First-principles data

Calculations on a (010) slab of ZnVO₃ (No. 63) (15.2 Å thick film) with HSEsol yield a largest on-site spin moment of 0.787 Bohr magnetons.

With HSE06 hybrid DFT, we obtain for the neutral copper self-interstitial in Ag₈Cu (No. 164) (supercell size: 36 atoms, chemical potential limit: Ag-rich) (remark: doubtful: it includes the strain energy of another functional's geometry) a formation energy of 1.51 eV.

With r²SCAN+SOC, we obtain for Co₂AlSi (No. 123) a theoretical bandgap of 0.00 eV.

With HSE06 hybrid DFT, we obtain for a thin (110)-oriented layer of Ni₂CuSb (around 10 Å in thickness) a density of states within about 0.2 eV of the Fermi energy of 0.359 states/eV per atom.